Computed values

With r2SCAN, with independent particles, we obtain for AsTeS3 (P2_1/m, #11) (gap: HSE06, wavelength: 193, period: 100, width: 30, height: 150) a real part of the film's complex refractive index at 193 nm of 1.10 and an optical constant k of the film at 193 nm of 1.67.

With r2SCAN+rVV10, we obtain for CuBe2GaTe4 (I-4) (temperature: 300) a κL along c at 300 K (r2SCAN-BTE) of 17.61 W m⁻¹ K⁻¹.

With r2SCAN+rVV10, we obtain for YTe2 (P4/nmm, #129) a formation enthalpy of -1.37 eV per atom.

With r2SCAN, we obtain for Fe3Co7 (P4/mmm) an atomic volume of 11.2 Å3/atom.

With HSE06, we obtain for TaSBr (F-43m, #216) a calculated minimum direct band gap of 1.20 eV.

Calculations on CuZn2AlTe4 (I-42m, #121) with Boltzmann equation in r2SCAN+rVV10 yield a fraction of the phonon thermal conductivity carried by interband tunneling at 300 K (r2SCAN BTE) of 0.86 %, a ratio of κL in the most conductive direction to that in the least conductive at 300 K (Boltzmann transport, r²SCAN) of 1.03, a lowest principal lattice thermal conductivity at 300 K from the phonon Boltzmann equation with r2SCAN force constants of 12.29 W m⁻¹ K⁻¹, a ⟨Γ/ω⟩ (phonon BTE, r2SCAN, 300 K) of 1.00 % and a mean κ_lat at T = 300 K obtained by solving the phonon Boltzmann equation with r2SCAN force constants of 12.50 W m⁻¹ K⁻¹.

With DD-RSH-CAM with spin-orbit coupling, we obtain for AgMgGaSe3 (Cm, #8) a calculated electronic band gap of 1.85 eV.

With Ziman's formula (on r2SCAN's electron-phonon coupling, with PBEsol's spin-orbit correction), we obtain for ScIrSi (Pnma, #62) a (1/ρ)(dρ/dT) of the phonon-limited resistivity at 300 K in r2SCAN with any SOC correction of 0.386 % per K.

With r2SCAN, we obtain for La4SnTe3 (I4/mmm, #139) a net magnetization of 0.00 μ_B/atom.

Calculations on Hf4Zn2O (C2/m, #12) with r2SCAN yield a hyperbolic bandwidth of 0.00 eV, a chroma in the L*a*b* color space of 4, a CIE 1976 lightness (L*) of 74.7, a CIE a* of 4, a CIE b* of 2 and a minimum plasma energy over polarizations of 2.87 eV.

Calculations on MgGe2O5 (Cmcm, #63) (temperature: 300, grain: 20, mass of: Ge, mass: 118.7) with Boltzmann equation in r2SCAN, with Ge's mass set to 118.7 yield a relative coherence contribution to the lattice thermal conductivity at 300 K (BTE, r2SCAN, one element's mass changed) of 9.34 %, a r2SCAN BTE 4ph share of heat-carrying phonon scattering at T = 300 K with mass substitution on one element of 11.5 %, a phonon MFP at 50% κL accumulation at 300 K from the r2SCAN BTE with the atomic mass of one element modified of 52.6 nm, a BTE-calculated LTC along the a axis at 300 K using r2SCAN with one element assigned a different mass of 5.44 W m⁻¹ K⁻¹, a κl,b (300 K, BTE, r2SCAN, mass substitution on one element) of 5.94 W m⁻¹ K⁻¹ and a κL along c at 300 K (r2SCAN BTE, mass of one atomic species changed) of 6.08 W m⁻¹ K⁻¹.

Calculations on Ti2Ta3Mo4 (I4/mmm) with r2SCAN yield a net magnetization of 0.00 μ_B/atom.

Calculations on Ag2BeGeO4 (I-4, #82) with r2SCAN yield a κL along c at 300 K (r2SCAN-BTE) of 1.25 W m⁻¹ K⁻¹.

With r2SCAN, we obtain for NaSc2S3 (P63/mmc) a net magnetization of 0.00 μ_B/atom.

Calculations on Zr5Al (Cmmm) with r2SCAN yield a density of 6.12 g/cm³, a formation energy with respect to competing phases of 37 meV/atom, a cohesive energy per atom of 5.51 eV per atom and an electronic density of states at the Fermi level N(EF) of 1.12 per eV per atom.

Calculations on Fe5B3(001) (I4/mcm, #140) with r2SCAN yield a work function of 4.87 eV.

Calculations on NiMnP2O7 (C2) with HSE06, on the structure from r2SCAN+U, of the electrons alone, at long wavelengths yield an optical anisotropy Δn of 0.022 and a real part of the refractive index of 1.736.

With r2SCAN with the gap of HSE06, with independent particles, we obtain for CdGaO(BO3) (Ccc2) an optical constant k of the film at 193 nm of 0.27 and a real part of the film's complex refractive index at 193 nm of 1.96.

Calculations on BaLa8Co4 (I4/m, #87) with r2SCAN yield an atomic volume of 31.9 Å3/atom.

With HSE06, we obtain for ZrSi2O6 (C2/c, #15) an atomic volume of 12.9 Å3/atom.

With PBEsol, we obtain for Nb5Ga3(111) (I4/mcm, #140) an E_surf of 2.38 J m-2.

With r2SCAN, we obtain for CdIn4As4Se (R3m) a formation enthalpy of -0.46 eV per atom.

With r2SCAN+rVV10, we obtain for Tl2Cu3GaSe4(010) (C222, #21) (remark: may be polar) an E_surf of 0.61 J m-2.

With r2SCAN, from the optical spectrum, we obtain for Pt5HgP (P4/mmm) a plasma frequency ωp of the free electrons of 4.43 eV.

With r2SCAN, we obtain for Zn3BeTe4 (I-42m, #121) a formation enthalpy of -0.54 eV per atom.

Calculations on B2 TiPt (Pm-3m) with r2SCAN yield a calculated electronic band gap of 0.00 eV.

Calculations on CdZnSi2P4 (I-4, #82) with HSE06 yield a calculated electronic band gap of 2.12 eV.

With HSE06+D3, we obtain for Nd3AlS6 (Cmc2_1, #36) (remark: 4f levels left out) a calculated electronic band gap of 2.91 eV.

Calculations on MnIrBr6 (R-3, #148) with r2SCAN yield a largest atomic magnetic moment of 4.37 μB, a magnetisation μ0M of 0.23 T, a Fermi-level spin polarization magnitude of 86 % and a magnetic energy difference ΔE = E_other − EFM (lowest-energy other order) of 30 meV per magnetic atom.

Calculations on LuInO3 (R-3) with r2SCAN yield a net magnetization of 0.00 μ_B/atom.

Calculations on B2 Mg0.5Hg0.5 with r2SCAN yield a formation enthalpy of -0.23 eV per atom. Experimentally, MgHg (Pm-3m) has a formation enthalpy of -56.3 kJ/mol for MgHg (298 K, Knudsen effusion mass spectrometry).

Calculations on Ba4O3 (R-3m) with r2SCAN yield a spin polarization of the current (negative for minority spin) of 0.00 %, a smallest unscreened plasma frequency for any polarisation direction of 1.66 eV, a maximum plasma frequency over all directions of 2.67 eV, a resistivity × mean free path (ρλ) of 33.7 10⁻¹⁶ Ω m², a ρλ along the best axis of 27.7 10⁻¹⁶ Ω m² and a ρλ along the worst axis of 59.1 10⁻¹⁶ Ω m².